Computed values

Formula & Space group & Method & Remark & Result \\
\hline
Y₂RuGa₃ & R3̄m & r2SCAN & - & EFG V_zz (Y) 4.54 ×10²¹ V/m²; (V_xx − V_yy)/V_zz at the Y site 0.00; EFG V_zz (Ru) 5.17 ×10²¹ V/m²; (V_xx − V_yy)/V_zz at the Ru site 0.00; magnitude of the Ru quadrupole coupling constant 57.5 MHz; highest pure quadrupole resonance frequency of ruthenium 17.3 MHz \\
Ti₄Ni₂P₃ & Amm2 & r2SCAN & - & real part of the dielectric constant at a wavelength of 633 nm 1.6; imaginary permittivity ε″ at 633 nm 19 \\
Ca₂Pd₃CuAl₄ & P4̄m2 & r2SCAN & - & ρλ along the worst axis 21.2 ×10⁻¹⁶ Ω m² \\
C9H10BF4NO2 & P-1 & r²SCAN+rVV10 & - & effective electron mass at 12° to the [11̄0] direction 5.5 m_0; effective electron mass at 17° to the [111̄] direction 6.6 m_0; effective electron mass at 13° to the [111] direction 16 m_0 \\
Ca₃Rh₃Ge₈ & C2/m & r2SCAN & - & imaginary dielectric function ε_2 (interband only) at 3 eV 14; imaginary dielectric function ε_2 (interband only) at 5 eV 9.0 \\
Ca₂Zn₃Ga₄Ge & P4̄m2 & r2SCAN & - & spectral reflectance R(λ) at 450 nm 60 %; spectral reflectance R(λ) at 550 nm 58 %; spectral reflectance R(λ) at 633 nm 60 %; spectral reflectance R(λ) at 650 nm 58 % \\
Cs₂KNaH₄ & P2/m & r2SCAN & - & electron band mass 0.51 m_0 \\
YMg4Rh2 & P42/mnm & r2SCAN & - & Y 4d PDOS at E_F (states/eV/Y atom) 0.76; Rh 4d PDOS at E_F (states/eV/Rh atom) 0.40 \\
C₁₄H₈AgN₅ & C2/c & r²SCAN+rVV10 & - & in-plane electron effective mass 1.3 m_0; electron DOS effective mass 4.5 m_0; effective conduction band density of states (300 K) 2.4e+20 cm⁻³; energy separation between the two lowest conduction bands 0.09 eV; hole mass 7.1 m_0; effective mass of holes within the layers 4.8 m_0 \\
YPtGe₂ & Immm & r2SCAN & - & avg. Bader vol. (Y) 15.6 Å^3; avg. Bader vol. (Pt) 23.5 Å^3; avg. Bader vol. (Ge) 19.1 Å^3 \\
ThH₂Po & Pmmn & r2SCAN & - & electron mass parallel to the a-axis 0.29 m_0; effective electron mass in the b direction 0.61 m_0; electron m* (∥ c) 24 m_0 \\
HgMoCl₅ & P1̄ & r²SCAN+U+rVV10 & - & electron DOS effective mass 7.3 m_0; effective conduction band density of states (300 K) 4.9e+20 cm⁻³; energy separation to the next conduction band of the same spin 0.00 eV; separation between E_c↑ and E_c↓ 0.04 eV; hole mass 2.1 m_0; hole DOS mass m_dh 2.6 m_0 \\
Cu₆Au₅Ga & Cmmm & r2SCAN & - & G-modulus 32.8 GPa; Young's modulus 91.8 GPa; lateral contraction ratio ν 0.40; ρ_calc 13.9 g/cm3; K 152 GPa; A_U 1.8 \\
La8As3SeS4 & R-3m & r²SCAN+rVV10 & metallic, and in good metals electrons carry most of the heat & electronic thermal conductivity at room temperature from the Wiedemann–Franz law (r2SCAN) 27 W/m·K; B/G ratio 1.77; longitudinal sound velocity v_L 4.85 km/s; transverse sound velocity 2.75 km/s; mean sound speed 3.06 km/s; T_D 303 K; κ_L,min 0.64 W/m·K \\
BaGeTeO₆ & P6̄c2 & HSE06 & - & calculated VBM–CBM gap 4.95 eV \\
SrTi₂Sb₂O & P4/mmm & r2SCAN & - & mean Bader effective charge Q_B of Sr 1.44 e; mean Bader effective charge Q_B of Ti 1.44 e; mean Bader effective charge Q_B of Sb -1.46 e; mean Bader effective charge Q_B of O -1.39 e \\
NiPd₂Ag & P4/mmm & r2SCAN & - & spectral reflectance R(λ) at 450 nm 59 %; spectral reflectance R(λ) at 550 nm 65 %; spectral reflectance R(λ) at 633 nm 68 %; spectral reflectance R(λ) at 650 nm 68 % \\
La₂CoPd₃As₄ & P4̄m2 & r2SCAN & - & N(E_F) 0.26 per eV per atom \\
TiW₄Cr & C2/m & r2SCAN & - & average interband dielectric loss factor ε″ over the 800–2500 nm band 48 \\
CaY₅Rh₆ & Immm & r2SCAN & metallic, and in good metals electrons carry most of the heat & B/G ratio 2.78; longitudinal sound velocity v_L 4.59 km/s; transverse sound velocity 2.26 km/s; mean sound speed 2.54 km/s; T_D 279 K; κ_L,min 0.69 W/m·K \\
Y₅CuPb₃ & P6₃/mcm & r2SCAN & - & volume 27.1 Å3/atom \\
RbGd(SeO₄)₂ & C2/m & r2SCAN & - & mean atomic spin moment of gadolinium including its induced spin density 7 μB \\
Ba₂Pt₃IrO₁₂ & C2/m & r2SCAN & - & magnetic moment on the iridium atom 0.28 μB \\
MoPd₃ & I4/mmm & r2SCAN & - & ρλ along the worst axis 22.4 ×10⁻¹⁶ Ω m²; degree of spin polarization of the current 10 % \\
Ca₃Rh₂Zn₃ & Cmcm & r2SCAN & - & EFG V_zz (Rh) -1.55 ×10²¹ V/m²; (V_xx − V_yy)/V_zz at the Rh site 0.33 \\
TiV₂S₆ & C2/m & r²SCAN+rVV10 & - & N(E_F) 0.24 per eV per atom \\
BaAuGa₁₁ & C2/m & r2SCAN & - & free-carrier plasma energy without interband screening 5.81 eV; minimum principal-axis bare plasma energy ħω_p,min 5.26 eV; lowest-energy plasmon 12.75 eV; −ε′/ε″ (633 nm) 0.96; solar absorptance of an opaque sample 20 %; visible transmittance T_vis at a film thickness of 10 nm 10 % \\
RhPd₆Cu & P4/mmm & r2SCAN & - & EFG V_zz (Rh) -1.47 ×10²¹ V/m²; (V_xx − V_yy)/V_zz at the Rh site 0.00; EFG V_zz (Cu) 0.85 ×10²¹ V/m²; (V_xx − V_yy)/V_zz at the Cu site 0.00; magnitude of the Cu quadrupole coupling constant 4.54 MHz; highest pure quadrupole resonance frequency of copper 2.27 MHz \\
La₈BiSb₅ & I4̄ & r²SCAN+rVV10 & - & avg. Bader vol. (La) 25.8 Å^3; avg. Bader vol. (Bi) 43.0 Å^3; avg. Bader vol. (Sb) 41.5 Å^3 \\
Zr₄CTe₅ & C2/m & r²SCAN+rVV10 & - & free-carrier plasma energy without interband screening 2.57 eV; minimum principal-axis bare plasma energy ħω_p,min 1.58 eV; lowest-energy plasmon 17.82 eV; solar absorptance of an opaque sample 58 %; visible transmittance T_vis at a film thickness of 10 nm 36 %; hyperbolic bandwidth 0.00 eV \\
Lu₂Os₂Si₂C & C2/m & r2SCAN & - & ρλ along the worst axis 32.8 ×10⁻¹⁶ Ω m² \\
Mg₁₄NbZn & P6̄m2 & r2SCAN & - & occupation n_4d per Nb atom 5.3; occupied Nb 4d band center relative to the Fermi level -1.24 eV; occupation n_3d per Zn atom 10; occupied Zn 3d band center relative to the Fermi level -7.35 eV \\